Computed values

Compound; Case; Method; Remark; ΔE_form at ε_vol = -1.5% (hydrostatic), q = +4, E_F at VBM [meV]; ΔE_form at ε_vol = +1.5% (hydrostatic), q = +4, E_F at VBM [meV]; ΔE_form (-2% biaxial strain, (001) plane, q = +4, E_F at VBM) [meV]; E_form(ε = -1%) − E_form(ε = 0), uniaxial σ ∥ [100], q = +4, E_F = E_V, lowest-energy orientation [meV]; E_form(ε = +1%) − E_form(ε = 0), uniaxial σ ∥ [100], q = +4, E_F = E_V, lowest-energy orientation [meV]
4H-SiC; Al–B complex (AlSi–BC), lowest-energy structure taken separately for each charge; HSE06 hybrid DFT; not checked against measurements; 6; -14; 270; 266; 132